Simulation summary

Crystal; Space group; System; Method; Remark; Result
amorphous Ta₂O₅ with 4.7 OH/nm²; -; "reaction O-H* + Ru(EtCp)2 → O-Ru(EtCp)* + EtCpH (Ru(EtCp)2 = bis(ethylcyclopentadienyl)ruthenium) at a full inhibitor layer of butylphosphonic acid (bound by BuPO3H2 + OH* → PC4H10O3* + H2O; 4.7 per nm²), less one molecule per cell,, 1.27 nm² supercell, gas pressure 10 Pa"; transition-state theory on ωB97M-V//r2SCAN+rVV10; "not checked against measurements; from a constrained structure, not a true saddle; one patch of a glass that a learned potential made; the reference layer relaxed to a lower form; the slab has a lower form; with estimated vibrations"; log10 of the first-order rate constant for reaction of the adsorbed species, in s⁻¹, at 250 °C -16.3
4H-SiC; -; vacant C site adjacent to a vacant Si site, 4H, charge state +1, S = 3/2, hexagonal C and Si sites (hh), approximately C_3v symmetry; PBEsol on HSE06 geometries; "a state with opposed spins is lower; not HSE06's ground state; not a gapped ground state in this method"; "total carbon spin population 2.71 electrons; total silicon spin population 0.29 electrons"
O vacancy occupied by two H in amorphous In-Ga oxide with In:Ga = 1:2; -; averaged over sites, EF = CBM, ½O₂ and ½H₂ references; HISS; "a learned potential made the glass; not checked against measurements"; "formation energy in charge state +2 4.07 eV; formation energy in charge state 0 4.01 eV"
amorphous InGaZnO₄ with 6.9 OH/nm²; -; "reaction O-H* + Ru(EtCp)2 → O-Ru(EtCp)* + EtCpH (Ru(EtCp)2 = bis(ethylcyclopentadienyl)ruthenium) at a full inhibitor layer of butanethiol (bound by BuSH + OH* → C4H9S* + H2O; 5.2 per nm²), less one molecule per cell,, 1.16 nm² supercell"; r2SCAN+rVV10; "a spectator ligand has slipped on or left its metal; one patch of a glass that a learned potential made; the reference layer relaxed to a lower form; the slab has a lower form"; "Bader atomic charge of the O atom taking part in the reaction, at the transition state -1.22 e; Bader atomic charge of the H atom taking part in the reaction, at the transition state 0.20 e; Bader atomic charge of the Ru atom taking part in the reaction, at the transition state 0.79 e; Bader atomic charge of the C atom taking part in the reaction, at the transition state -0.09 e"
the gas-phase silylation Pt(acac)2 + SiH4 → Pt(SiH3)(acac) + Hacac; -; Hacac: acetylacetone (enol), acac: acetylacetonate; r2SCAN-D4//ωB97X-D3(BJ); "not checked against measurements; a far lower saddle may exist"; 298 K enthalpy of the transition structure for elementary step 2 of 2 on the singlet PES relative to infinitely separated reactants 38.6 kJ mol⁻¹
single gold adatom on Au(111) under a 3% biaxial compressive strain; -; -; RPBE; not checked against measurements; lowest-barrier direction's hop activation energy 0.060 eV
tungsten atom replacing molybdenum next to a missing tellurium atom in a free-standing 2H-MoTe₂ monolayer; -; -; r2SCAN+rVV10 + spin-orbit coupling; such values missed their lab check; "donor level (+/0) above Ev -0.55 eV; donor level (+/0) below Ec 1.59 eV; CTL (+1/0) w.r.t. vacuum -5.50 eV; acceptor level (0/-) above Ev 0.88 eV; acceptor level (0/-) below Ec 0.16 eV; CTL (0/-1) w.r.t. vacuum -4.06 eV"
subsurface N migration toward the (110) surface of Mo; -; N adlayer at 10.7 at./nm² (6 at./cell), only the most weakly held atom starting below the surface, from its energetically preferred site within a depth of 2.15 Å to its preferred surface site; rev-vdW-DF2; "not checked against measurements; the saddle leads to a state with another adatom moved"; "overall activation barrier Ea (not ZPE-corrected) 1.57 eV; barrier zero-point correction ΔZPE -0.04 eV; pre-exp. factor (300 °C) 9.4e+12 s⁻¹"
CH₃CHCHC(ads) → CH₂CHCHC(ads) + H(ads) on the Ni(111) surface; -; -; rev-vdW-DF2; -; "length of the breaking C-H bond in the transition state 1.34 Å; ν_imag of the transition state (magnitude, slab frozen) 464 cm-1; net adsorbate charge at the transition state from Bader analysis -0.52 e; ΔE_ZPE‡ for the forward reaction -0.12 eV"
amorphous 3:1:1 indium-gallium-zinc oxide; -; "Zn atom (bonded to 4 O; 2.29 Å from the defect) at interstitial H (charge -1; as H on metal; nearest metals Zn at 1.7 Å, In at 1.9 Å, Zn at 2.3 Å, In at 2.7 Å and In at 3.3 Å)"; r2SCAN; "not checked against measurements; a learned potential made the glass; usually not the lowest form at this charge; includes a lasting rearrangement of the glass; without the cell's charged background, about 0.2 eV higher per unit of positive charge; with the core hole its sign may differ"; "Zn 1s binding energy shift in the initial-state approximation, relative to the Zn mean in the pristine film 0.41 eV; Zn 1s binding energy shift without final-state effects, relative to the same atom in the absence of the defect 0.02 eV"
monoclinic HfO₂; #14; La incorporated on the Hf sublattice, charge +2, spin 3/2, about C1 symmetry, nucleus: O with 3 Hf at 2.13 to 2.28 Å and 1 O at 2.37 Å, with the most spin; HSE06; a lower, rearranged state exists; "oxygen-17 hyperfine interaction tensor eigenvalue closest to zero 25.1 MHz; ¹⁷O HFC principal value Aii (second largest in magnitude) 25.2 MHz; largest-magnitude principal value of the ¹⁷O hyperfine tensor -95.6 MHz; core correction A1c to the ¹⁷O Fermi-contact hyperfine coupling 34.2 MHz"
H(ads) on Ir(111) with an existing CO coverage of 5.8 nm⁻²; -; surface cell area 1.03 nm²; RPBE//rev-vdW-DF2; the same calculation in rev-vdW-DF2 missed its lab check on clean surfaces; "formation energy w.r.t. H₂ gas -0.25 eV; ΔE_ads relative to the clean surface (positive = weaker adsorption) 0.13 eV"
the reaction Ta(CH3O)2N* + H* → Ta(CH3O)N* + CH3OH* on N-terminated ε-TaN(10-11); -; -; optB88-vdW//rev-vdW-DF2; this method puts whole depositions too far uphill; reaction energy at infinite separation of the adsorbed species 2.06 eV
gaseous HfMe2; -; name: dimethylhafnium; binary-encounter-Bethe (BEB) theory on Hartree-Fock orbitals with an ωB97M-V threshold; "not checked against measurements; Hartree-Fock's electronic state may differ from DFT's; the spin-orbit correction may lower a closed shell slightly too much"; "total electron-impact ionization cross section Q_ion(8 eV) 0.679 Å²; total electron-impact ionization cross section Q_ion(10 eV) 1.63 Å²; total electron-impact ionization cross section Q_ion(12 eV) 2.61 Å²; total electron-impact ionization cross section Q_ion(15 eV) 4.12 Å²; total electron-impact ionization cross section Q_ion(20 eV) 6.88 Å²; total electron-impact ionization cross section Q_ion(30 eV) 10.0 Å²"
wurtzite GaN; P63mc; interstitial N, net spin 1 μB at charge +2 and 2 μB at charge +1; r2SCAN; "one charge would lose its carrier to a band; such barriers missed their lab check, and real ones can be far lower"; "height of the crossing point above the initial-state minimum in the configuration coordinate diagram, electron capture at q = +2 0.60 eV; classical hole-capture energy barrier from the crossing of the configuration-coordinate curves, initial charge +1 0.27 eV"
dissociative attachment of a free electron to C₂F₅ (gas phase, products C₂F₄⁻ and F); -; parent molecule: pentafluoroethyl radical; r2SCAN-D4//ωB97X-D3(BJ); not checked against measurements; thermochemical threshold Eth(0 K) 3.22 eV